First-principles data

PBEsol on HSE06 geometries run on diamond (carbon), Be_C–Si_C pair, charge -1, spin 1/2, about C3v symmetry, nucleus: Si with 3 C at 1.75 Å and 1 Be at 1.86 Å, part of the defect and with the most spin finished: Voronoi atomic spin population ρ = 0.262 electrons
RPBE on r²SCAN geometries run on RhAl (space group Pm-3m), Cu migration by the vacancy mechanism, on Al's site, paired with a vacancy of Al (remark: the same calculation in r2SCAN missed its lab check) finished: activation energy of diffusion at a fixed vacancy concentration = 2.27 eV
harmonic transition-state theory on r²SCAN+rVV10//rev-vdW-DF2 run on dissociation of adsorbed (CH3)2NNH2 to adsorbed CH3N(CH2)NH2 and H on Mo(110) with 2.3 preadsorbed acetylacetonate ligands per nm², 1.75 nm² cell, acac: acetylacetonate (remark: the same calculation in rev-vdW-DF2 missed its lab check on clean surfaces' barriers; the layer has a lower arrangement that the search missed; may be too fast, as any rise to the separated fragments isn't counted) finished: log₁₀ of the forward rate constant k_f (s⁻¹) at 200 °C = 8.9, log₁₀ of the forward rate constant k_f (s⁻¹) at 300 °C = 9.6, log₁₀ of the forward rate constant k_f (s⁻¹) at 400 °C = 10.1
DD-r²SCAN run on monoclinic hafnium oxide, C_O–Sc_Hf pair, minimum-energy configuration at every charge state (remark: not checked against measurements) finished: relaxation volume (charge state +3, electron reservoir at the VBM) = 2.6 Å³, relaxation volume at charge +3, Fermi level at the bottom of the conduction band = 6.4 Å³, ∂E^f/∂ε_biax, (001) plane, tensile ε > 0, q = +3, E_F = VBM = -80 meV/%, slope of defect formation energy vs. tensile strain, uniaxial stress along [100], charge +3, Fermi level at the valence band edge = 37 meV/%
r²SCAN+rVV10 run on otherwise bare AlN(11-20) surface, reaction H2O(g) + H* → OH* + H2(g) (exchange with a surface group; the molecule's H atom bonds to the surface group's H atom, and the rest of the molecule stays on the surface) at a surface Al atom, simulation box cross-sectional area: 1.07 nm2 (remark: its k-points omit Γ, so the gap may be too wide) finished: vacuum-referenced highest occupied level of the unreacted slab = -5.75 eV, pre-reaction slab LUMO (vs. vacuum) = -2.32 eV, ε_HOMO of the product slab relative to the vacuum level after removal of any volatile product = -5.64 eV, slab ε_LUMO referenced to the vacuum level (after the step, any evolved gas removed) = -2.76 eV
DFT-r2SCAN run on Be-doped AlN in the planar-constrained layered hexagonal phase (18.8% cation substitution, compensating vacancies at 6.25% of N sites), σ = 0, single SQS configuration, Al39Be9N45 (remark: not checked against measurements) finished: ΔE relative to wurtzite = 184.9 meV per formula unit
DFT-PBEsol run on a single Ta adatom at a B step (with a triangular microfacet) of Al(111) (remark: the adatom is metastable, as it's lower once it enters or rearranges the surface; the adatom is partly embedded, or the surface buckles under it) finished: adsorption energy difference between the foot of the step and the terrace (step minus terrace, negative if the step is favored) = -1.669 eV
RPBE//rev-vdW-DF2 run on step from cyclo[CCCHCHCHCH]* and O* (initial state) to cyclo[CCCCHCHCH]* and OH* (final state) on the Rh(100) facet finished: ΔE‡ from the separately adsorbed reactants = 1.21 eV